First-principles data

The etch step (*O)Si(OH)3 + H2O(g) + H2O(g) → *OH + H2O(g) + Si(OH)4(g) (H2O breaking the last Si-O back bond, with a second H2O as the proton's relay; once the site has reacted with 1 H2O) on amorphous SiO2 with an OH coverage of 4.1 nm⁻² (1.45 nm² cell, Si site starting with 1.61, 1.62, 1.63 and 1.64 Å bonds to O) was studied in transition-state theory on ωB97M-V//r²SCAN+rVV10 with a CCSD(T) cluster correction (remark: r2SCAN+rVV10 missed its lab check on barriers; a higher saddle may lie on the way; one patch of a glass that a learned potential made; one site of one small amorphous model; the products lie above the transition state; the surface is metastable, as it has a lower form), where its lg(k/s⁻¹) at 25 °C, reactant already adsorbed equals -19.7, its lg(k/s⁻¹) at 250 °C, reactant already adsorbed equals -6.4 and its lg(k/s⁻¹) at 600 °C, reactant already adsorbed equals 0.6.